Calculations on a Cl atom (in Cl5Ga2; bonded to Ga; accepting an H bond from O; Cl-Ga 2.20 Å; one of 2 alike) of the adsorbed product of the step O-H* + Ga2Cl6 → O-Ga2Cl5* + HCl on hydroxyl-covered (0001) face of alpha-Al$_{2}$O$_{3}$ bearing 15.3 bridged OH groups per square nanometre (coverage 0.73 per nm²) with r2SCAN on r2SCAN+rVV10 geometries (remark: the product may have lower forms) yield a Cl Bader charge (ground state) of -0.61 e, a final-state partial charge on Cl from Bader analysis, including the charge of the core hole of 0.10 e and a Bader electron gain ΔN of the adsorbate in response to core ionization (overestimates the transferred charge) of 0.17.
With r2SCAN on r2SCAN+rVV10 geometries, we obtain for a Cl atom (bonded to 2 Zr of the surface) of reacted PCl3 (split into Cl2P (on O and Zr) and Cl (on Zr)) on clean monoclinic ZrO$_{2}$($\bar{1}$11) surface (coverage 0.75 per nm²) (remark: other products may be lower) a Cl Bader charge (ground state) of -0.71 e, a final-state partial charge on Cl from Bader analysis, including the charge of the core hole of 0.01 e and a Bader electron gain ΔN of the adsorbate in response to core ionization (overestimates the transferred charge) of 0.23.